Simulation summary

At the HSE06 hybrid DFT level, N on the O site in wurtzite ZnO (remark: not checked against measurements) shows a PL band width W(300 K) for hole capture by the -1 state of 0.49 eV.
According to HSE06 hybrid DFT, Se on the O site in alpha-quartz SiO2 (P3_221, trigonal) has a spectral width of the emission at T = 300 K (e⁻ capture, initial q = +1) of 0.72 eV.
At the DD-RSH-CAM level, the Mo interstitial in zincblende AlAs (remark: a lower state may be missing; this method missed its lab check on levels) shows a PL band width W(300 K) for hole capture by the 0 state of 0.26 eV.
According to DD-RSH-CAM, Mg on the In site in ZnInGaO4 (R3m, rhombohedral) (remark: a charge may not be stable; this method missed its lab check on levels) has a spectral width of the emission at T = 300 K (e⁻ capture, initial q = 0) of 0.72 eV.